Simulation summary

zinc-blende gallium arsenide, Ir substitutional on Ga (IrGa), Δμi = 0 for all elements, relative to the elemental phases by r²SCAN with HSE06 band edges (remark: not checked against measurements) → E_form (EF at midgap) 2.34 eV, equilibrium charge state for a mid-gap Fermi level 0.00 e
CuAu-ordered GaAlAs₂, Li interstitial (Liᵢ), ordered alloy, elemental reference states for all atomic chemical potentials by rev-vdW-DF2 with HSE06 band edges (remark: a lower state may be missing; not checked against measurements) → E_form (EF at midgap) -0.34 eV, equilibrium charge state for a mid-gap Fermi level 1 e
zinc-blende ZnTe, As substitutional on Zn (AsZn), Δμi = 0 for all elements, relative to the elemental phases by HSE06 (remark: not checked against measurements) → E_form (EF at midgap) 3.04 eV, equilibrium charge state for a mid-gap Fermi level 1 e, defect formation energy at the valence band maximum (q = +1) 1.88 eV, defect formation energy at the valence band maximum (q = 0) 3.14 eV, defect formation energy at the valence band maximum (q = -1) 4.62 eV, defect formation energy at the valence band maximum (q = -3) 9.00 eV
wurtzite aluminum nitride (P6₃mc, hexagonal), Au substitutional on Al (AuAl), Δμi = 0 for all elements, relative to the elemental phases by HSE06 (remark: not checked against measurements) → E_form (EF at midgap) 7.94 eV, equilibrium charge state for a mid-gap Fermi level -2 e, defect formation energy at the valence band maximum (q = +1) 7.66 eV, defect formation energy at the valence band maximum (q = 0) 8.83 eV, defect formation energy at the valence band maximum (q = -1) 10.78 eV, defect formation energy at the valence band maximum (q = -2) 13.54 eV